First-principles data

Pt2Si2S3O3 (Cm) was studied in WC (remark: doubtful: it includes the strain energy of another functional's geometry), where its enthalpy of mixing ΔH_mix from the C2/m end members PtSiS3 and PtSiO3 equals -1.403 meV/atom.